Computed values

crystal & symmetry & case & theory & remark & result \\
\hline
tetragonal HfSiO$_4$ & I4$_1$/amd & defect pair of F substituting for O and P substituting for Si, charge -1, spin 1/2, about C1 symmetry, nucleus: O with 1 P at 1.78 Å and 2 Hf at 2.04 to 2.08 Å, 1.78 Å from the atom with the most spin & PBEsol on HSE06 geometries & this charge is never the stable one; the sign means little, as η is near 1 & ¹⁷O quadrupolar coupling constant C$_Q$ -2.82 MHz \\
bare monoclinic HfO2(001) & - & B atom (bonded to 3 F, and to O of the surface) of intact adsorbed BF3, coverage 0.95 per nm² & PBEsol ΔSCF on r²SCAN+rVV10 geometries & its lab check passed, but had no case like this; the surface is metastable, as it has a lower form; partly dissociated, with a bond stretched by over 18%; at best metastable, as a reacted form is lower; a bond of the surface opens & B 1s BE (vs. E$_{vac}$ of the adsorbate-free surface, one-point calibration to experiment) 199.98 eV \\
amorphous In-Zn oxide (In:Zn = 1:2) & - & Zn atom (bonded to 4 O; 3.70 Å from the defect) at an O vacancy with one H 3.9 Å away (charge -1; as H on metal; the missing O was bonded to 1 In and 3 Zn; the metals nearest to the vacant site are In at 1.7 Å, Zn at 1.8 Å, In at 2.4 Å, In at 2.5 Å and Zn at 3.2 Å) & HSE06 on r²SCAN geometries & such values missed their lab check; a learned potential made the glass; it may ionize in a larger cell; metals trap two of the electrons, and in HSE06 such forms are almost never as stable as charge +1; includes a lasting rearrangement of the glass; the sign means little, as η is near 1 & C_Q (e²qQ/h) of ⁶⁷Zn -17.3 MHz \\
low-density amorphous InGaZnO$_4$ (4.75 g/cm³) & - & O atom (of a hydroxyl; neighbours Ga at 1.81 Å (which has 4 O), Zn at 1.98 Å (4 O); H at 0.966 Å; 0.97 Å from the defect) at interstitial H (charge +1; as a hydroxyl; nearest metals Ga at 2.4 Å, Zn at 2.6 Å, Ga at 3.2 Å, In at 3.2 Å and Ga at 3.4 Å), broadening = 1 eV, energy calibrated to expt. ZnO peak & r²SCAN with half a core hole & such values missed their lab check; a learned potential made the glass; includes a lasting rearrangement of the glass & photon energy at which the O K-edge absorption cross section first reaches 0.25 Mb 534.74 eV; intensity-weighted mean energy of the O K-edge absorption (528–548 eV) 540.38 eV; O K-edge XAS peak position (1st of 2 peaks) 539.0 eV; energy of the 2nd of 2 peaks in the O K-edge XANES 547.1 eV \\
amorphous oxide with a metal composition of In:Ga:Zn = 1:4:1 & - & O atom (bonded to 3 In and 1 Ga at 2.00 to 2.30 Å), pristine, quenched model 8 & LAK on r²SCAN geometries & such values missed their lab check; a learned potential made the glass & oxygen-17 quadrupolar coupling C_Q 3.03 MHz \\
rhombohedral Bi$_2$Se$_3$ & R-3m & P substituting for Se, substitutional on Wyckoff letter c (multiplicity 6), bismuth coordination number 3, mean neighbour distance 2.85 Å & HSE06 hybrid DFT & a further charge may be stable; a charge may not be stable; this method missed its lab check & highest stable charge state 5 e; lowest stable charge state q -1 e \\
gas-phase ion-pair formation e⁻ + Hf(SiH3)(NMe2)3 → Hf(SiH3)(NMe2)2⁺ + NMe2⁻ + e⁻ & - & - & PBE0-D3(BJ)//ωB97X-D3(BJ) & not checked against measurements & 0 K thermochemical limit for the reaction 9.53 eV \\
NiCp2 adsorbed on bare RuAl(110) & - & coverage 1.00 per nm², intact & r²SCAN+rVV10 & partly dissociated, with a bond stretched by over 18% & q$_{ads}$ (Bader, net) -1.60 e \\
anatase TiO2 with 2 Al for Ti and 1 O vacancy in 8 formula units & - & lowest arrangement found, (101) film at -2% biaxial strain, space group P1, the ideal anatase cell's axes & DFT-LDA & the same calculation in r2SCAN+rVV10 missed its lab check; the anatase cell may be better seen as another phase, as it has trigonal-prismatic sites; the anatase cell is partly reconstructed; functionals give different space groups; for one orientation of the dopants; r2SCAN+rVV10 missed a lab check of how strain shifts anatase's soft mode & relative weight of the soft mode in the phonon part of the permittivity (E ∥ c) 0.10 \\
trigonal Ta$_2$N & P-31m & Rh substituting for Ta & r2SCAN meta-GGA & not checked against measurements & Rh impurity formation energy, referenced to bulk Rh and bulk Ta 2.15 eV \\
Si dangling bond with mixed back-bonding (two C, one N) near nitrided-SiO$_2$-covered 4H-SiC(11-20) & - & 0.6 Å into the 4H-SiC from interface 1, total charge 0, reaction: Si• + H2O → Si-OH + H & r²SCAN+rVV10 & one path at one site in one model; the bonds that change differ from those named; not checked against measurements & apparent activation energy relative to the separated neutral dangling bond and gas-phase H$_2$O 0.36 eV; energy of the reaction-path end point relative to the neutral dangling bond and H$_2$O at infinite separation -0.51 eV \\
the aqueous conversion of [Mg(C2H4NO2)(OH)(H2O)3] (octahedral, singlet, ligand bound by 1 amine N and 1 carboxyl O) to [Mg(C2H4NO2)(OH)(H2O)2] (trigonal bipyramidal, singlet, ligand bound by 1 amine N and 1 carboxyl O) & - & balanced by liquid water; ligand, in any protonation state: glycinate & ωB97M-V/SMD//B3LYP-D4 with no outer waters & not checked against measurements & ΔG° at 25 °C -1.9 kJ mol⁻¹ \\